Simulation summary

Within r2SCAN meta-GGA, Sr3In2Si4 [C2/m] is found to have a Fermi-level density of states of 0.14 per eV per atom.
Within r2SCAN meta-GGA, B4Mn2Ta [Immm, No. 71] is found to have a Fermi-level density of states of 0.24 per eV per atom.
Within r2SCAN meta-GGA, As3Rh4Sr2Ti [P-4m2, No. 115] is found to have a Fermi-level density of states of 0.53 per eV per atom.
Within r2SCAN+U+rVV10, Cl7CrRb3 [P4/mbm, No. 127] is found to have a Fermi-level density of states of 0.82 per eV per atom.
CaPd2Cu3 [P6/mmm] was studied in r2SCAN meta-GGA, where its Fermi-level density of states equals 0.30 per eV per atom.
Ag3Al5Ba [Cmcm, No. 63] was studied in r2SCAN meta-GGA, where its Fermi-level density of states equals 0.32 per eV per atom.
Within r2SCAN meta-GGA, IrNiPt [P4/nmm, No. 129] is found to have a Fermi-level density of states of 1.04 per eV per atom.
Co3Ni [Cmmm, No. 65] was studied in r2SCAN meta-GGA, where its Fermi-level density of states equals 0.84 per eV per atom.
Within r2SCAN meta-GGA, N2SnZr3 [P6_3/mmc, No. 194] is found to have a Fermi-level density of states of 0.29 per eV per atom.
Fe2Ni9W [P4/mmm, No. 123] was studied in r2SCAN meta-GGA, where its Fermi-level density of states equals 0.50 per eV per atom.
GaY3Zn2 [P4/mmm, No. 123] was studied in r2SCAN meta-GGA, where its Fermi-level density of states equals 0.78 per eV per atom.
BaRhSi2 [Cmcm, No. 63] was studied in r2SCAN meta-GGA, where its Fermi-level density of states equals 0.36 per eV per atom.
Within r2SCAN meta-GGA, Al4GaW [P6_322, No. 182] is found to have a Fermi-level density of states of 0.13 per eV per atom.
Within r2SCAN meta-GGA, CuGeZr2 [P2_1/m, No. 11] is found to have a Fermi-level density of states of 0.75 per eV per atom.
Pd6CuAl5 [Immm] was studied in r2SCAN meta-GGA, where its Fermi-level density of states equals 0.34 per eV per atom.
AsCaRh6Si3 [P-6m2, No. 187] was studied in r2SCAN meta-GGA, where its Fermi-level density of states equals 0.33 per eV per atom.
Within r2SCAN meta-GGA, Al4Au4Ba [P4_2/nmc, No. 137] is found to have a Fermi-level density of states of 0.39 per eV per atom.
Within r2SCAN meta-GGA, Sr3GaAlSn2 [Imm2] is found to have a Fermi-level density of states of 0.28 per eV per atom.
Within r2SCAN meta-GGA, AgNi4Pd5 [P4/mmm, No. 123] is found to have a Fermi-level density of states of 1.09 per eV per atom.
Sr3Fe2RhO9 [P4/mmm] was studied in r2SCAN+U, where its Fermi-level density of states equals 0.19 per eV per atom.
Within r2SCAN meta-GGA, CoIrRh2 [I-4m2, No. 119] is found to have a Fermi-level density of states of 0.75 per eV per atom.
CoO5Y2 [Pnma, No. 62] was studied in r2SCAN+U, where its Fermi-level density of states equals 0.11 per eV per atom.
Sr8Rh3TaO16 [I-4] was studied in r2SCAN meta-GGA, where its Fermi-level density of states equals 0.24 per eV per atom.
Within r2SCAN meta-GGA, Ca2AgAl [P4/mmm] is found to have a Fermi-level density of states of 0.60 per eV per atom.
Y6Ag5Au [Cmmm] was studied in r2SCAN meta-GGA, where its Fermi-level density of states equals 0.59 per eV per atom.
Within r2SCAN+rVV10, CeCu3Rb2Te5 [C2/m, No. 12] is found to have a Fermi-level density of states of 0.33 per eV per atom.
In8La2Sn [P4/mmm, No. 123] was studied in r2SCAN meta-GGA, where its Fermi-level density of states equals 0.49 per eV per atom.
Al2CuHf2Pd3 [P3m1, No. 156] was studied in r2SCAN meta-GGA, where its Fermi-level density of states equals 0.35 per eV per atom.
Within r2SCAN meta-GGA, Ga2Sc3Zn4 [C2/m, No. 12] is found to have a Fermi-level density of states of 0.46 per eV per atom.
Within r2SCAN meta-GGA, Fe3Pt [Pmmm, No. 47] is found to have a Fermi-level density of states of 0.54 per eV per atom.
Within r2SCAN meta-GGA, InNbNi2 [Fm-3m, No. 225] is found to have a Fermi-level density of states of 0.54 per eV per atom.
AsHZr [P-6m2, No. 187] was studied in r2SCAN meta-GGA, where its Fermi-level density of states equals 0.003 per eV per atom.